crystal; space group; system; functional; result
Ca2Co6P5 (calcium cobalt phosphide); #139; (001)-oriented surface, top layer a half layer of Ca, then P, 2 Co and P; DFT-r2SCAN; "averaged surface energy E_surf 1.04 J/m²; azimuthally averaged mean surface stress (tensile > 0) 3.4 N/m"
SnSbSe3 (001); #11; top layer 2 Se, then Sb; r2SCAN+rVV10; "cleavage energy 21.3 meV Å⁻²; direction-averaged surface stress (tensile positive) 0.1 N/m"